First-principles data

compound & symmetry & method & volume per atom [Å^3/atom] \\
\hline
lanthanum cobalt carbide (La$_{3}$CoC$_{4}$) & P$\bar{1}$, #2 & MACE-MPA-0 (machine-learned potential) & 17.0 \\
L12 NbCo3 & Pm-3m & DFT-PBEsol & 11.5 \\
strontium lanthanum palladium arsenide (SrLaPd$_{2}$As$_{2}$) & P$\bar{3}$m1, #164 & SevenNet-0 (machine-learned potential) & 23.4 \\
BaAgAl$_{2}$ intermetallic & C2/m, #12 & BEEF-vdW & 27.5 \\
Ba3SrPt8Ge2Sb6 & Fmm2 & DFT-PBEsol & 22.6 \\
zirconium titanium tungsten telluride (ZrTiWTe$_{6}$) & P312, #149 & vdW-DF3-opt2 & 26.9 \\
SnGe$_{4}$Se$_{2}$Te$_{3}$ & R3m, #160 & DFT-PBEsol & 25.3 \\
ScMnSi & P4/nmm & DFT-PBEsol & 15.5 \\
zirconium titanium oxide (Zr$_{2}$TiO$_{4}$) & Fmmm, #69 & DFT-PBEsol & 11.5 \\
HfCuZn$_{4}$ intermetallic & Cmmm, #65 & DFT-PBEsol & 14.6 \\
Ta$_{3}$Sr$_{2}$Ba$_{2}$NaO$_{12}$ & Fmmm, #69 & r2SCAN+rVV10 & 13.7 \\
CaPd$_{4}$Ga$_{2}$Al intermetallic & R$\bar{3}$m, #166 & DFT-PBEsol & 16.4 \\
Zr3Ga7 & C2/m & PET-OMat-S (machine-learned potential) & 17.9 \\
palladium tin antimonide (Pd$_{2}$Sn$_{4}$Sb) & R$\bar{3}$m, #166 & DFT-r2SCAN & 24.1 \\
Y$_{2}$IrNi intermetallic & Fm$\bar{3}$m, #225 & DFT-r2SCAN & 19.6 \\
barium aluminum oxide (BaAl$_{4}$O$_{7}$) & P6$_{3}$/m, #176 & DFT-HSE06 & 11.5 \\